We ran r2SCAN meta-GGA on the (101) orthorhombic ZrMnIr surface (space group Imma) (outermost layer MnIr₂, subsurface Zr) and found that its workfunction is 4.4 eV.
We ran HSE06 hybrid DFT on a defect pair of Si incorporated on the As sublattice and Be incorporated on the Ga sublattice in GaAs (remark: shallow levels aren't counted) and found that its most positive stable charge state is 0 e and its q_min (most negative stable charge) is -2 e.
When Sn incorporated on the Sb sublattice in monoclinic LaSb₃Te₆ (space group P2₁/m) (Wyckoff site 2e at 0.61, 0.25, 0.14, growth conditions giving the lowest defect formation energy) is calculated with r2SCAN+rVV10 with HSE06 band edges, the formation energy (charge 0, Fermi level at VBM) is 0.47 eV and the formation energy (charge -1, Fermi level at VBM) is 0.47 eV.
We ran HSE06 hybrid DFT on the (001) monoclinic MgSi₁₆O₃₂ surface (space group P2/m) (outermost layer 2 O, subsurface Si₂O, Si₂O and 2 O, from the bulk band edges) and found that its VBM depth below vacuum is 4.6 eV.